First-principles data

With r²SCAN, we obtain for an In atom (bonded to 5 O; 3.84 Å from the defect) at an O vacancy (charge +2; the missing O was bonded to 3 In and 1 Zn; nearest metals In at 2.1 Å, Zn at 2.5 Å, In at 2.6 Å, In at 2.6 Å and In at 3.5 Å) in a-InZnO (In:Zn = 1:1) (remark: such values missed their lab check, which had only other elements; a learned potential made the glass; includes a lasting rearrangement of the glass) a ¹¹⁵In C_Q of -461 MHz and a quadrupolar asymmetry of 0.48.

With LAK on r2SCAN geometries, we obtain for an In atom (bonded to 5 O; to 6 O without the defect; 3.39 Å from the defect) at an O vacancy (charge +2; the missing O was bonded to 1 Ga and 2 Zn; nearest metals Zn at 2.1 Å, Zn at 3.1 Å, Zn at 3.3 Å, Zn at 3.4 Å and In at 3.4 Å) in InGaZnO<sub>4</sub> in a low-density amorphous state at 5.24 g/cm³ (remark: such values missed their lab check, which had only other elements; a learned potential made the glass; includes a lasting rearrangement of the glass) a ¹¹⁵In C_Q of -250 MHz.

With LAK on r2SCAN geometries, we obtain for an In atom (bonded to 6 O at 2.13 to 2.56 Å) in amorphous In-Ga-Zn oxide (In:Ga:Zn = 3:1:2) (defect-free, quenched sample 3) (remark: such values missed their lab check, which had only other elements; a learned potential made the glass) a ¹¹⁵In C_Q of 182 MHz.

With LAK on r2SCAN geometries, we obtain for an In atom (bonded to 6 O at 2.15 to 2.26 Å) in non-crystalline In–Ga–Zn oxide with [In]:[Ga]:[Zn] = 10:1:1 (quenched, defect-free, sample ID 3) (remark: such values missed their lab check, which had only other elements; a learned potential made the glass) a ¹¹⁵In C_Q of -131 MHz.

With r²SCAN, we obtain for an In atom (bonded to 6 O; to 5 O without the defect; 2.68 Å from the defect) at interstitial H (charge -1; as a hydroxyl; nearest metals Zn at 2.5 Å, Zn at 2.6 Å, In at 2.7 Å, Ga at 3.0 Å and Zn at 3.0 Å) in non-crystalline In–Ga–Zn oxide with [In]:[Ga]:[Zn] = 1:3:6 (remark: such values missed their lab check, which had only other elements; a learned potential made the glass; it may ionize in a larger cell; metals trap two of the electrons, and in HSE06 such forms are almost never as stable as charge +1; includes a lasting rearrangement of the glass) a ¹¹⁵In C_Q of -198 MHz and a quadrupolar asymmetry of 0.67.

With r²SCAN, we obtain for an In atom (bonded to 6 O and 1 H; to 6 O without the defect; 2.00 Å from the defect) at interstitial H (charge -1; as H on metal; nearest metals In at 1.8 Å, In at 2.0 Å, Ga at 2.8 Å, In at 3.0 Å and Ga at 3.1 Å) in amorphous In-Ga oxide (In:Ga = 3:1) (remark: such values missed their lab check, which had only other elements; a learned potential made the glass; usually not the lowest form at this charge) a ¹¹⁵In C_Q of -249 MHz and a quadrupolar asymmetry of 0.46.

Calculations on an In atom (bonded to 6 O at 2.11 to 2.38 Å) in non-crystalline In–Ga–Zn oxide with [In]:[Ga]:[Zn] = 2:1:2 (quenched, defect-free, sample ID 2) with r²SCAN (remark: such values missed their lab check, which had only other elements; a learned potential made the glass) yield a ¹¹⁵In C_Q of 146 MHz and a quadrupolar asymmetry of 0.66.

Calculations on an In atom (bonded to 6 O; to 5 O without the defect; 3.72 Å from the defect) at an O vacancy holding one H (charge -1; as H on metal; the missing O was bonded to 1 In and 2 Ga; nearest metals Ga at 1.6 Å, Ga at 2.2 Å, In at 2.5 Å, Ga at 2.7 Å and Ga at 3.5 Å) in non-crystalline In–Ga–Zn oxide with [In]:[Ga]:[Zn] = 2:3:1 with HSE06 on r2SCAN geometries (remark: such values missed their lab check, which had only other elements; a learned potential made the glass; it may ionize in a larger cell; metals trap two of the electrons, and in HSE06 such forms are almost never as stable as charge +1) yield a ¹¹⁵In C_Q of -111 MHz.

With LAK on r2SCAN geometries, we obtain for an In atom (bonded to 5 O at 2.03 to 2.21 Å) in a-InGaO (In:Ga = 1:1) (quenched, defect-free, sample ID 1) (remark: such values missed their lab check, which had only other elements; a learned potential made the glass) a ¹¹⁵In C_Q of 260 MHz.

With HSE06 on r2SCAN geometries, we obtain for an In atom (bonded to 6 O; to 5 O without the defect; 3.44 Å from the defect) at an O vacancy (charge 0; the missing O was bonded to 2 In and 1 Zn; nearest metals In at 1.7 Å, Zn at 1.8 Å, In at 1.9 Å, In at 3.3 Å and Zn at 3.3 Å) in non-crystalline In–Ga–Zn oxide with [In]:[Ga]:[Zn] = 3:1:1 (remark: such values missed their lab check, which had only other elements; a learned potential made the glass; it may ionize in a larger cell; includes a lasting rearrangement of the glass; the sign means little, as η is near 1) a ¹¹⁵In C_Q of -198 MHz.

Calculations on an In atom (bonded to 6 O at 2.14 to 2.47 Å) in a-InZnO (In:Zn = 2:1) (quenched, defect-free, sample ID 2) with r2SCAN with semicore states (remark: such values missed their lab check, which had only other elements; a learned potential made the glass) yield a ¹¹⁵In C_Q of 197 MHz.

Calculations on an In atom (bonded to 5 O; 2.85 Å from the defect) at interstitial H (charge -1; as H on metal; nearest metals Ga at 1.6 Å, Zn at 2.5 Å, Ga at 2.7 Å, In at 2.9 Å and In at 3.3 Å) in amorphous In-Ga-Zn oxide (In:Ga:Zn = 1:4:1) with r²SCAN (remark: such values missed their lab check, which had only other elements; a learned potential made the glass; usually not the lowest form at this charge) yield a ¹¹⁵In C_Q of -156 MHz and a quadrupolar asymmetry of 0.71.

With HSE06 on r2SCAN geometries, we obtain for an In atom (with a share of the trapped electrons; neighbours O at 2.10, 2.17, 2.38 and 2.42 Å; nearest metal In at 2.81 Å; 3.99 Å from the defect) at interstitial H (charge -1; as a hydroxyl; nearest metals Zn at 2.3 Å, Zn at 2.4 Å, Ga at 2.5 Å, In at 2.7 Å and In at 3.0 Å) in non-crystalline In–Ga–Zn oxide with [In]:[Ga]:[Zn] = 1:2:1 (remark: such values missed their lab check, which had only other elements; a learned potential made the glass; metals trap two of the electrons, and in HSE06 such forms are almost never as stable as charge +1) a ¹¹⁵In C_Q of 333 MHz and a quadrupolar asymmetry of 0.50.

Calculations on an In atom (bonded to 6 O at 2.00 to 2.46 Å) in a-InGaO (In:Ga = 2:1) (quenched, defect-free, sample ID 2) with LAK on r2SCAN geometries (remark: such values missed their lab check, which had only other elements; a learned potential made the glass) yield a ¹¹⁵In C_Q of -302 MHz.

With r²SCAN, we obtain for an In atom (bonded to 5 O; 3.86 Å from the defect) at interstitial H (charge -1; as H on metal; nearest metals In at 1.9 Å, Zn at 2.0 Å, In at 2.0 Å, Ga at 3.2 Å and In at 3.5 Å) in non-crystalline In–Ga–Zn oxide with [In]:[Ga]:[Zn] = 4:1:1 (remark: such values missed their lab check, which had only other elements; a learned potential made the glass; usually not the lowest form at this charge) a ¹¹⁵In C_Q of 109 MHz and a quadrupolar asymmetry of 0.69.

Calculations on an In atom (bonded to 5 O; 3.62 Å from the defect) at interstitial H (charge +1; as a hydroxyl; nearest metals Zn at 2.3 Å, Ga at 2.4 Å, Ga at 2.7 Å, Zn at 2.9 Å and Zn at 3.1 Å) in amorphous In-Ga-Zn oxide (In:Ga:Zn = 1:1:2) with HSE06 on r2SCAN geometries (remark: such values missed their lab check, which had only other elements; a learned potential made the glass; includes a lasting rearrangement of the glass; the sign means little, as η is near 1) yield a ¹¹⁵In C_Q of 287 MHz.